Simulation summary

At the transition-state theory on rev-vdW-DF2//r2SCAN+rVV10 level, the reaction GeCl4 → GeCl3* + Cl* on Si(100)-(2×1) with two H per dimer, one on each dimer atom (1.18 nm² supercell, gas pressure 10 Pa) (remark: this method missed its lab check on sticking probabilities; with estimated vibrations) shows a log10 of the forward rate constant from the adsorbed state (s⁻¹) at 250 °C of -7.4. At the transition-state theory on ωB97M-V//r2SCAN+rVV10 level, the reaction [C6H4N3]* + Mo(CO)6 → [C6H4N3]Mo(CO)5* + CO at a full inhibitor layer of benzotriazole (bound by benzotriazole + OH* → C6H4N3* + H2O; 2.1 per nm²) on amorphous SiO$_{2}$ film surface with an areal OH density of 4.1/nm² (1.45 nm² supercell, gas pressure 10 Pa) (remark: not checked against measurements; an unconfirmed saddle; one patch of a glass that a learned potential made; the slab has a lower form; with estimated vibrations) shows a log10 of the forward rate constant from the adsorbed state (s⁻¹) at 250 °C of -2.5. According to transition-state theory on rev-vdW-DF2//r2SCAN+rVV10, the reaction [C4H7O]* + HfCl4 → Cl* + [C4H7O]HfCl3* at a full inhibitor layer of butanoic acid (bound by nPrCOOH → C4H7O* + O* + ½ H2; 4.0 per nm²) on clean W(110) (1.48 nm² supercell, gas pressure 10 Pa) (remark: not checked against measurements; with estimated vibrations) has a log10 of the forward rate constant from the adsorbed state (s⁻¹) at 250 °C of 7.2. At the transition-state theory on optB88-vdW//r2SCAN+rVV10 level, the reaction Hf(OtBu)4 → Hf(OtBu)3* + OtBu* (Hf(OtBu)4 = tetrakis(tert-butoxo)hafnium) on bare Pt(111) (1.67 nm² cell, gas at 10 Pa) (remark: r2SCAN+rVV10 missed its lab check on sticking probabilities; its electronic state is in doubt; the saddle may be that of another motion; with estimated vibrations) shows a log10 of the forward rate constant from the adsorbed state (s⁻¹) at 250 °C of 5.9. According to transition-state theory on optB88-vdW//r2SCAN+rVV10, the reaction O-H* + Hf(NMe2)4 → O-Hf(NMe2)3* + HNMe2 (Hf(NMe2)4 = tetrakis(dimethylamido)hafnium) at a full inhibitor layer of butanethiol (bound by BuSH + OH* → C4H9S* + H2O; 2.7 per nm²) on amorphous TiO$_{2}$ film surface with an areal OH density of 4.1/nm² (1.46 nm² supercell, gas pressure 10 Pa) (remark: not checked against measurements; a lower path may exist; a surface atom is drawn up, over an unknown barrier; from a constrained structure, not a true saddle; one patch of a glass that a learned potential made; the top may be a constrained point on the way into the layer; with estimated vibrations) has a log10 of the forward rate constant from the adsorbed state (s⁻¹) at 250 °C of 1.5. According to transition-state theory on rev-vdW-DF2//r2SCAN+rVV10, the reaction [C4H7O]* + Mo(NtBu)2(NMe2)2 → NMe2* + [C4H7O]Mo(NtBu)2(NMe2)* (Mo(NtBu)2(NMe2)2 = bis(tert-butylimido)bis(dimethylamido)molybdenum) at a full inhibitor layer of butanal (bound by butanal → C4H7O* + ½ H2; 5.6 per nm²) on TiN (100), bare (1.78 nm² supercell, gas pressure 10 Pa) (remark: not checked against measurements; from a constrained structure, not a true saddle; its electronic state is in doubt; with estimated vibrations) has a log10 of the forward rate constant from the adsorbed state (s⁻¹) at 250 °C of -51.1. At the transition-state theory on ωB97M-V//r2SCAN+rVV10 level, the reaction O-H* + Mo(MeCp)(CO)2(NO) → O-Mo(CO)2(NO)* + MeCpH (Mo(MeCp)(CO)2(NO) = dicarbonyl(methylcyclopentadienyl)(nitrosyl)molybdenum) at a full inhibitor layer of aniline (bound by aniline + OH* → C6H6N* + H2O; 4.5 per nm²) on amorphous Al$_{2}$O$_{3}$ film surface with an areal OH density of 7.2/nm² (1.11 nm² supercell, gas pressure 10 Pa) (remark: not checked against measurements; from a constrained structure, not a true saddle; one patch of a glass that a learned potential made; the slab has a lower form; with estimated vibrations) shows a log10 of the forward rate constant from the adsorbed state (s⁻¹) at 250 °C of -59.4. According to transition-state theory on rev-vdW-DF2//r2SCAN+rVV10, the reaction Mo(PhEt)2 → Mo(PhEt)* + PhEt (Mo(PhEt)2 = bis(ethylbenzene)molybdenum) at a full inhibitor layer of acetylacetone (enol) (bound by Hacac + NH2* → C5H7O2* + NH3; 3.4 per nm²), less one molecule per cell, on a-Si$_{3}$N$_{4}$ surface bearing 4.3 NH$_{2}$ groups and 4.3 NH groups per nm² (1.16 nm² supercell, gas pressure 10 Pa) (remark: not checked against measurements; crowded by its periodic images; from a constrained structure, not a true saddle; its edge-sharing tetrahedra may be unusually reactive; one patch of a glass that a learned potential made; the slab has a lower form; the true top may be higher; with estimated vibrations) has a log10 of the forward rate constant from the adsorbed state (s⁻¹) at 250 °C of -23.0. According to transition-state theory on optB88-vdW//r2SCAN+rVV10, the reaction H2 → H* + H* (with one H going to the surface's N) on bare tetragonal W2N(001), of the β-Mo2N type (1.46 nm² supercell, gas pressure 10 Pa) (remark: r2SCAN+rVV10 missed its lab check on barriers; its electronic state is in doubt; the adsorbed molecule has a nearly broken bond; the slab has a lower form; with estimated vibrations) has a log10 of the forward rate constant from the adsorbed state (s⁻¹) at 250 °C of 1.0. According to transition-state theory on rev-vdW-DF2//r2SCAN+rVV10, the reaction O-H* + HfCpCl3 → O-HfCl3* + CpH (HfCpCl3 = trichloro(cyclopentadienyl)hafnium) on a-WO$_{3}$ with 4.1 OH/nm² (W native oxide model) (1.46 nm² supercell, gas pressure 10 Pa) (remark: this method missed its lab check on sticking probabilities; one patch of a glass that a learned potential made; with estimated vibrations) has a log10 of the forward rate constant from the adsorbed state (s⁻¹) at 250 °C of 5.0. According to transition-state theory on HSE06-D3(BJ)//r2SCAN+rVV10, the reaction O-H* + MoO2Cl2 → O-MoOCl2(OH)* at a full inhibitor layer of ethanol (bound by EtOH + OH* → C2H5O* + H2O; 4.7 per nm²), less one molecule per cell, on amorphous Ta$_{2}$O$_{5}$ film surface with an areal OH density of 4.7/nm² (1.27 nm² supercell, gas pressure 10 Pa) (remark: not checked against measurements; one patch of a glass that a learned potential made; the slab has a lower form; with estimated vibrations) has a log10 of the forward rate constant from the adsorbed state (s⁻¹) at 400 °C of 9.4. According to transition-state theory on ωB97M-V//r2SCAN+rVV10, the reaction O-[C3H9Si]* + Hf(NMe2)4 → O-Hf(NMe2)3* + [C3H9Si]NMe2 (Hf(NMe2)4 = tetrakis(dimethylamido)hafnium) at a full inhibitor layer of methoxytrimethylsilane (bound by SiMe3(OMe) + H* → SiC3H9* + CH4O; 2.5 per nm²), less one molecule per cell, on amorphous HfO$_{2}$ film surface with an areal OH density of 6.7/nm² (1.19 nm² supercell, gas pressure 10 Pa) (remark: not checked against measurements; one patch of a glass that a learned potential made; with estimated vibrations) has a log10 of the forward rate constant from the adsorbed state (s⁻¹) at 250 °C of -5.8. At the transition-state theory on HSE06-D3(BJ)//r2SCAN+rVV10 level, the reaction [C5H7O2]* + MoO2Cl2 → Cl* + [C5H7O2]MoO2Cl* at a full inhibitor layer of acetylacetone (enol) (bound by Hacac + OH* → C5H7O2* + H2O; 3.0 per nm²) on hydroxylated m-ZrO$_{2}$(-111), bridging OH coverage 4.5 nm⁻² (1.33 nm² supercell, gas pressure 10 Pa) (remark: not checked against measurements; an unconfirmed saddle; with estimated vibrations) shows a log10 of the forward rate constant from the adsorbed state (s⁻¹) at 400 °C of 6.0. At the transition-state theory on optB88-vdW//r2SCAN+rVV10 level, the reaction [C5H9O2]* + HfCp(NMe2)3 → NMe2* + [C5H9O2]Hf(C5H5)(NMe2)2* (HfCp(NMe2)3 = (cyclopentadienyl)tris(dimethylamido)hafnium) at a full inhibitor layer of pivalic acid (bound by tBuCOOH → C5H9O2* + ½ H2; 3.8 per nm²) on clean Ru(0001) (1.57 nm² supercell, gas pressure 10 Pa) (remark: not checked against measurements; from a constrained structure, not a true saddle; its electronic state is in doubt; with estimated vibrations) shows a log10 of the forward rate constant from the adsorbed state (s⁻¹) at 250 °C of -33.8. According to transition-state theory on rev-vdW-DF2//r2SCAN+rVV10, the reaction [C5H4N]* + Hf(NMe2)4 → NMe2* + [C5H4N]Hf(NMe2)3* (Hf(NMe2)4 = tetrakis(dimethylamido)hafnium) at a full inhibitor layer of pyridine (bound by pyridine → C5H4N* + ½ H2; 4.6 per nm²) on bare Mo(110) (1.54 nm² cell, gas at 10 Pa) (remark: not checked against measurements; a structure isn't fully relaxed; from a constrained structure, not a true saddle; with estimated vibrations) has a log10 of the forward rate constant from the adsorbed state (s⁻¹) at 250 °C of -25.7. At the transition-state theory on HSE06-D3(BJ)//r2SCAN+rVV10 level, the reaction O-H* + Hf(MeCp)2Me(OMe) → O-Hf(MeCp)2(OMe)* + CH4 (Hf(MeCp)2Me(OMe) = methoxo(methyl)bis(methylcyclopentadienyl)hafnium) on amorphous MoO$_{3}$ slab with a surface OH density of 4.1 per nm², modeling the native oxide on molybdenum (1.46 nm² supercell, gas pressure 10 Pa) (remark: r2SCAN+rVV10 missed its lab check on sticking probabilities; a lower, reacted state exists; an electron probably moves on adsorption; an upper limit; from a constrained structure, not a true saddle; one patch of a glass that a learned potential made; with estimated vibrations) shows a log10 of the forward rate constant from the adsorbed state (s⁻¹) at 250 °C of 1.7.